Simulation summary

We ran DFT-r2SCAN on monoclinic AlAg2 (P21/m) and found that its intraband plasma frequency is 6.57 eV, its vF,rms is 10.7 ×10⁵ m/s, its ρ·λ is 12.8 ×10⁻¹⁶ Ω m², its plasma frequency along the direction where it is lowest is 6.35 eV, its Drude plasma energy (maximum over directions) is 6.73 eV and its best-axis ρλ is 12.1 ×10⁻¹⁶ Ω m².

We ran DFT-r2SCAN on hexagonal In2PdMg3La3 (P-62m) and found that its intraband plasma frequency is 2.51 eV, its vF,rms is 2.86 ×10⁵ m/s, its ρ·λ is 25.5 ×10⁻¹⁶ Ω m², its plasma frequency along the direction where it is lowest is 2.45 eV, its Drude plasma energy (maximum over directions) is 2.61 eV and its best-axis ρλ is 24.4 ×10⁻¹⁶ Ω m².